At the PBEsol level, the point defect Ti$_{Al}$ (next to 2 As and 2 P) in Al$_{3}$As$_{2}$P (Imm2, no. 44) (on 1 of 15 sublattice sites) shows a calculated largest gap near E$_{F}$ of 1.071 eV and a calculated HOMO-LUMO gap of 0.000 eV.